DFT results

InGaZnO4 (amorphous, quench rate = 270 K/ps), O atom (bonded to 2 In and 1 Zn; 3.92 Å from the defect) at interstitial H (charge -1; as a hydroxyl; nearest metals Ga at 2.3 Å, Ga at 2.3 Å, Zn at 2.4 Å, Zn at 2.5 Å and In at 3.2 Å) by r²SCAN (remark: not checked against measurements; a learned potential made the glass; metals trap two of the electrons, and in HSE06 such forms are almost never as stable as charge +1; includes a lasting rearrangement of the glass; without the cell's charged background, about 0.2 eV higher per unit of positive charge; with the core hole its sign may differ) → initial-state O 1s binding-energy shift (relative to its element's mean in the defect-free film) -0.74 eV, initial-state O 1s binding-energy shift (relative to the same atom without the defect) -0.07 eV